Calculated properties

MgSe$_{2}$O$_{5}$ [Pbcn, orthorhombic]
functional: DFT-r2SCAN
phonon MFP at 50% of cumulative κ$_{L}$ at 300 K from the Boltzmann transport equation with r2SCAN: 27.5 nm
4-phonon to total scattering rate ratio for heat-carrying modes (phonon BTE, r2SCAN, 300 K): 11.9 %